Simulation summary

Calculations on RhBaO6I(11-20) surface (P312) (7.9 Å film) with HSE06 hybrid DFT yield a calculated min. direct gap of 2.343 eV.

Calculations on a Pb dopant on a Nb site (PbNb) (5-fold site) in Nb4BaO6 (P4/mmm) (12.5% Pb) with r2SCAN meta-GGA yield a density of states within about 0.4 eV of the Fermi energy of 0.215 states/eV per atom.